First-principles data

When InTcO4(TeO3) in P-3 is calculated with HSE06+D3, the calculated band gap is 3.35 eV.
When YAlO3 (yttrium orthoaluminate) in R-3c is calculated with GW (G0W0 from r2SCAN), the calculated band gap is 7.70 eV.
We ran HSE06 on TaLi2NaSe4 in P-42m and found that its calculated band gap is 3.43 eV.
When BiI3 (bismuth triiodide) in P-31m is calculated with HSE06+D3, the calculated band gap is 2.77 eV. In the lab, BiI3 (trigonal layered, R-3) shows a band gap of 1.73 eV (bulk).
When Ga2HgSeS3 in P1 is calculated with HSE06+D3, the calculated band gap is 2.51 eV.
We ran HSE06 on YGaGeO5 in C2/c and found that its calculated band gap is 5.03 eV.
We ran r2SCAN on Al3BO6 in P-1 and found that its calculated band gap is 6.50 eV.
When HfAc2Te5 in Pnma is calculated with HSE06, the calculated band gap is 1.16 eV.